Within MS-B86bl, the (112̄0) ordered GaP₀.₅As₀.₅ surface (R3̄m, rhombohedral) (9.8 Å thick) is found to have an electron affinity (EA) of 4.01 eV.
Bi₂AsTe (R3̄m, rhombohedral) was studied in PET-OMat-S (machine-learned potential) (remark: without LO-TO splitting), where its highest Γ-point phonon frequency equals 131 cm-1.
Ta_Ni (14-fold site) in Ti₃Ni₄ (R3̄, rhombohedral) (substitution level 1/16) was studied in HSE06 hybrid DFT, where its average DOS within approximately ±0.4 eV of the Fermi level equals 0.652 states/eV per atom.
the (100) Nb₈Ir surface (I4/mmm, tetragonal) (14.5 Å thick) was studied in r2SCAN+SOC, where its surface energy equals 2.89 J/m^2.